Computed values

[r²SCAN] lanthanum nickel copper hydride (LaNi4CuH6) (P3m1, trigonal): density = 7.04 g/cm³, energy above competing phases = 119 meV/atom, cohesive energy = 3.60 eV/atom, states at Fermi level = 0.22 per eV per atom
[r²SCAN] manganese cobalt rhodium germanide (Mn3Co4Rh2Ge3) (P-3m1, trigonal): density = 9.22 g/cm³, energy above competing phases = 13 meV/atom, cohesive energy = 4.62 eV/atom, states at Fermi level = 0.30 per eV per atom
[r²SCAN] yttrium thorium tungsten nitride (YThW2N6) (R32, rhombohedral): density = 10.52 g/cm³, cohesive energy = 6.71 eV/atom, states at Fermi level = 0.15 per eV per atom
[r2SCAN+rVV10] tetragonal NbGdO4: density = 6.88 g/cm³, energy above competing phases = -113 meV/atom, cohesive energy = 7.21 eV/atom
[r2SCAN+rVV10] sodium silver fluoride (NaAgF4) (I4/mcm, tetragonal): density = 4.46 g/cm³, energy above competing phases = -96 meV/atom, cohesive energy = 3.22 eV/atom; vs measured: density 4.23 g/cm³ (KBrF4 type, powder, X-ray density)
[GGA-PBE] GeSi2O6 (I-42d, tetragonal): density = 2.64 g/cm³, energy above competing phases = 14 meV/atom, cohesive energy = 5.88 eV/atom
[r2SCAN+rVV10] MnZrTe3 (R-3): density = 6.12 g/cm³, energy above competing phases = 62 meV/atom, cohesive energy = 4.19 eV/atom
[r²SCAN] potassium chromium sulfide (K4CrS3) (Cc, monoclinic): density = 1.99 g/cm³, energy above competing phases = 91 meV/atom, cohesive energy = 3.09 eV/atom
[GGA-PBE] Ca4YAs3 (I4/mcm): density = 3.71 g/cm³, energy above competing phases = 112 meV/atom, cohesive energy = 3.62 eV/atom, states at Fermi level = 0.49 per eV per atom
[GGA-PBE] Zr-Mo-Re compound Zr2MoRe3 (P6_3/mmc, hexagonal): density = 13.01 g/cm³, energy above competing phases = 5 meV/atom, cohesive energy = 7.34 eV/atom, states at Fermi level = 0.99 per eV per atom
[r²SCAN] mercury indium aluminum telluride (HgInAlTe4) (I-4, tetragonal): density = 5.88 g/cm³, energy above competing phases = -2 meV/atom, cohesive energy = 2.67 eV/atom
[r²SCAN] Na2Au (I4/mcm): density = 5.39 g/cm³, cohesive energy = 2.14 eV/atom, states at Fermi level = 0.29 per eV per atom
[GGA-PBE] TaCo3B2 (R-3m): density = 10.77 g/cm³, energy above competing phases = -41 meV/atom, cohesive energy = 6.45 eV/atom, states at Fermi level = 0.33 per eV per atom
[r²SCAN] Na3AlF6 (R3): density = 2.93 g/cm³, cohesive energy = 4.60 eV/atom; vs measured: Na3AlF6 (monoclinic, P21/c): density 2.9 g/cm³ (293 K)
[r²SCAN] radium lanthanum copper selenide (RaLaCuSe3) (Cmcm, orthorhombic): density = 6.33 g/cm³, energy above competing phases = -47 meV/atom, cohesive energy = 4.65 eV/atom
[r2SCAN+rVV10] NH4FeF3 (P-4m2): density = 3.07 g/cm³, cohesive energy = 3.87 eV/atom
[r2SCAN+rVV10] Ru2Ba5O9Br2 (P6_3/mmc, hexagonal): density = 5.13 g/cm³, energy above competing phases = 58 meV/atom, cohesive energy = 5.29 eV/atom
[r2SCAN+rVV10] C5H5NBrCl (P2_1/m, monoclinic): density = 2.06 g/cm³, energy above competing phases = 237 meV/atom, cohesive energy = 4.58 eV/atom
[r²SCAN] Zr-Mn-Fe compound Zr2Mn3Fe (C2, monoclinic): density = 7.02 g/cm³, energy above competing phases = 74 meV/atom, cohesive energy = 4.39 eV/atom, states at Fermi level = 0.98 per eV per atom
[r2SCAN+U+rVV10] manganese oxide (Mn2O3) (C2/m, monoclinic): density = 4.96 g/cm³, energy above competing phases = 201 meV/atom; vs measured: Mn2O3 (phase not stated): density 4810 kg/m³
[r²SCAN] Gd-Pd-Tl compound GdPdTl (P-62m, hexagonal): density = 11.45 g/cm³, energy above competing phases = -38 meV/atom, cohesive energy = 4.09 eV/atom, states at Fermi level = 0.55 per eV per atom
[r²SCAN] spinel Fe2ZnO4: density = 5.36 g/cm³, energy above competing phases = 30 meV/atom, cohesive energy = 4.81 eV/atom; vs measured: density 5.35 g/cm³ (spinel)
[r2SCAN+U] V2MnCs2O6Cl2 (Cmm2, orthorhombic): density = 3.56 g/cm³, energy above competing phases = 4 meV/atom
[r²SCAN] magnesium iridium oxide (MgIrO4) (I4_1md, tetragonal): density = 7.21 g/cm³, cohesive energy = 4.82 eV/atom, states at Fermi level = 0.062 per eV per atom
[GGA-PBE] KZnSb (P63/mmc): density = 3.87 g/cm³, cohesive energy = 1.97 eV/atom
[r²SCAN] Li7B2N7 (Cm, monoclinic): density = 1.55 g/cm³, cohesive energy = 4.27 eV/atom
[r²SCAN] uranium hafnium zirconium nitride (UHf2ZrN4) (P-3m1, trigonal): density = 12.36 g/cm³, energy above competing phases = 75 meV/atom, cohesive energy = 7.19 eV/atom, states at Fermi level = 0.31 per eV per atom
[r2SCAN+rVV10] TaI2Cl2 (Immm, orthorhombic): density = 5.57 g/cm³, energy above competing phases = -18 meV/atom, cohesive energy = 3.89 eV/atom
[GGA-PBE] rubidium platinum selenide (Rb2Pt3Se4) (Fmmm, orthorhombic): density = 6.76 g/cm³, energy above competing phases = -2 meV/atom, cohesive energy = 3.87 eV/atom
[GGA-PBE] SrGeB2O6 (P1, triclinic): density = 4.14 g/cm³, energy above competing phases = 58 meV/atom, cohesive energy = 5.99 eV/atom
[r2SCAN+D4] NO (P2_1/m, monoclinic): density = 1.71 g/cm³, energy above competing phases = 453 meV/atom; vs measured: NO (solid, P21/c): density 1.46 g/cm³ (98 K, calculated from X-ray cell, X-ray diffraction)
[r²SCAN] barium mercury cadmium telluride (Ba2HgCdTe4) (I-42m, tetragonal): density = 6.72 g/cm³, energy above competing phases = 53 meV/atom, cohesive energy = 3.04 eV/atom